DFT results

1. isolated Al adatom on Ru(0001) under 3% biaxial tensile strain: r²SCAN+rVV10 (remark: not checked against measurements) ΔE_hop, easy direction 0.253 eV
2. Co/Cu(110) (single adatom, 1.5% biaxial compression): RPBE (remark: not checked against measurements) ΔE_hop, easy direction 0.329 eV, surface migration energy by the hopping mechanism, second easiest direction 1.276 eV, E_exch, barrier for swapping with a top-layer atom 0.258 eV
3. a single Au adatom on Al(111) under 3% of biaxial tension: GGA-PBEsol (remark: not checked against measurements) ΔE_hop, easy direction 0.063 eV, E_exch, barrier for swapping with a top-layer atom 0.331 eV
4. isolated Mn adatom on Ir(111) under 1.5% biaxial tensile strain: RPBE (remark: not checked against measurements) ΔE_hop, easy direction 0.197 eV
5. single Mn atom adsorbed on Nb(100): r²SCAN+rVV10 (remark: this method missed its lab check on barriers; functionals disagree on its spin) ΔE_hop, easy direction 0.860 eV